As₂Se₃ with an amorphous structure, reaction As-As + H2 → As-H + H-As of one molecule with one As-As bond, d(As–As) = 2.54 Å, site selected for a low-lying TS, attacked As (2 Se + 1 As), leaving As (2 Se + 1 As, at 84° and 99° to the bond) by PBE0-D3(BJ) on r2SCAN+rVV10 geometries (remark: not checked against measurements; a learned potential made the glass) → initial-state energy (molecule next to the bond) referenced to the free gas and the bare glass -0.09 eV
amorphous SiOCN containing 11 atomic percent hydrogen (modeled as Si₄₀O₄₀N₁₈C₁₀H₁₄), reaction Si-C + CH3OH → Si-OCH3 + H-C of one molecule with one Si-C bond, at one 1.91 Å Si–C bond selected for a low transition-state energy, attacked Si coordinated by 1 O and 3 C, leaving C by 4 Si at 106°, 107° and 122° to that bond by r2SCAN+rVV10 (remark: not checked against measurements; the glass is a bond-switching model) → initial-state energy (molecule next to the bond) referenced to the free gas and the bare glass -0.63 eV
hydrogenated amorphous silicon carbide (a-SiC:H, 42 at.% H, Si₄₀C₄₄H₆₀ cell), reaction Si-Si + HBr → Si-Br + H-Si of one molecule with one Si-Si bond, at one 2.39 Å bond picked for a low transition state, for a low product and as typical, with the attacked Si bonded to 2 C and 2 Si, and the leaving Si to 1 H, 2 C and 1 Si at angles of 98°, 116° and 116° to the bond by r2SCAN on r2SCAN+rVV10 geometries (remark: not checked against measurements; the glass is a bond-switching model) → initial-state energy (molecule next to the bond) referenced to the free gas and the bare glass 0.74 eV
hydrogenated a-SiCN containing 21 atom % H (Si₄₆N₃₂C₂₆H₂₈ supercell), reaction Si-C + H2 → Si-H + H-C of one molecule with one Si-C bond, one scissile bond (1.9 Å) chosen for a low-lying product state, attacked Si centre bound to 2 N and 2 C, leaving-group C bound to 3 Si at 110° and 117° to the scissile bond by rev-vdW-DF2 on r2SCAN+rVV10 geometries (remark: not checked against measurements; the glass is a bond-switching model; this glass's gap and easiest reactions may be those of defects) → initial-state energy (molecule next to the bond) referenced to the free gas and the bare glass 0.79 eV
amorphous HfSiO4, reaction Hf-O + H2S → Hf-SH + H-O of one molecule with one Hf-O bond, at one 2.09 Å bond picked for a low transition state, with the attacked Hf bonded to 6 O, and the leaving O to 3 Hf at angles of 97° and 151° to the bond by rev-vdW-DF2 on r2SCAN+rVV10 geometries (remark: not checked against measurements; a learned potential made the glass; the search is unsure in glasses with a metal) → initial-state energy (molecule next to the bond) referenced to the free gas and the bare glass -0.85 eV
GeSe₂ with an amorphous structure, reaction Ge-Se + NH3 → Ge-NH2 + H-Se of one molecule with one Ge-Se bond, single typical site: bond length 2.38 Å, Ge under attack with 4 Se neighbors, departing Se with 2 Ge neighbors and a bond angle of 80° by r2SCAN+rVV10 (remark: not checked against measurements; a learned potential made the glass) → initial-state energy (molecule next to the bond) referenced to the free gas and the bare glass -0.52 eV
amorphous Si₄₂C₁₀O₆₄ cell representing H-free SiOC with 9 at.% C, reaction Si-C + HCl → Si-Cl + H-C of one molecule with one Si-C bond, at a representative 1.89 Å Si–C bond, with the attacked Si coordinated by 3 O and 1 C, and the leaving C by 4 Si at 107°, 114° and 117° to that bond by PBE0-D3(BJ) on r2SCAN+rVV10 geometries (remark: not checked against measurements; the glass is a bond-switching model) → initial-state energy (molecule next to the bond) referenced to the free gas and the bare glass 0.94 eV
carbon-doped oxide (SiCOH) with one CH3 per Si (amorphous Si₂₂C₂₂O₃₃H₆₆ model), reaction Si-CH3 + H2S → Si-SH + CH4 of one molecule with one Si-CH3 bond, attack on Si bonded to 2 O and 2 C, cleaving one 1.85 Å bond to C that carries 3 H and 1 Si, at 111°, 111° and 113° to that bond, site chosen for low TS energy by r2SCAN+rVV10 (remark: not checked against measurements; the glass is a bond-switching model) → initial-state energy (molecule next to the bond) referenced to the free gas and the bare glass -0.36 eV
Al₂SiO₅ with an amorphous structure, reaction Si-O + H2 → Si-H + H-O of one molecule with one Si-O bond, single typical site: bond length 1.61 Å, Si under attack with 4 O neighbors, departing O with 2 Si neighbors and a bond angle of 144° by rev-vdW-DF2 on r2SCAN+rVV10 geometries (remark: not checked against measurements; a learned potential made the glass; the search is unsure in glasses with a metal) → initial-state energy (molecule next to the bond) referenced to the free gas and the bare glass -0.11 eV
La₂Si₂O₇ with an amorphous structure, reaction La-O + NH3 → La-NH2 + H-O of one molecule with one La-O bond, single representative site, r(La–O) = 2.43 Å, 8 O on the attacked La, 1 Si + 2 La on the leaving O, angles to the bond 108°/157° by r2SCAN on r2SCAN+rVV10 geometries (remark: not checked against measurements; a learned potential made the glass; other bonds change too; the search is unsure in glasses with a metal; includes a lasting rearrangement of the glass) → initial-state energy (molecule next to the bond) referenced to the free gas and the bare glass 1.17 eV
amorphous SiO₂ structure of typical density obtained via bond-switching moves, reaction Si-O + H2 → Si-H + H-O of one molecule with one Si-O bond, for cleavage of one 1.62 Å bond selected for a low transition-state energy, where the attacked Si has 4 O neighbors and the departing O has 2 Si neighbors, with an Si–O–Si angle of 122° by PBE0-D3(BJ) on r2SCAN+rVV10 geometries (remark: not checked against measurements; the glass is a bond-switching model) → initial-state energy (molecule next to the bond) referenced to the free gas and the bare glass -0.13 eV
organosilicate glass (SiCOH) with CH2 as a quarter of its bridges (modelled as Si32C16O48H32), reaction Si-C + H2S → Si-SH + H-C of one molecule with one Si-C bond, at one 1.85 Å bond picked for a low transition state, with the attacked Si bonded to 2 O and 2 C, and the leaving C to 2 H and 2 Si at angles of 106°, 111° and 114° to the bond by PBE0-D3(BJ) on r2SCAN+rVV10 geometries (remark: not checked against measurements; the glass is a bond-switching model) → initial-state energy (molecule next to the bond) referenced to the free gas and the bare glass -0.62 eV